Task: estimate the r2SCAN result for ScHfZr2O (P4/mmm).
Answer: B0 122 GPa

Q: What does r²SCAN+rVV10 give for Tl3U3ZrS8 (R-3m)?
A: The uranium site moment is 2.39 Bohr magnetons and the zirconium site moment is 0.22 Bohr magnetons.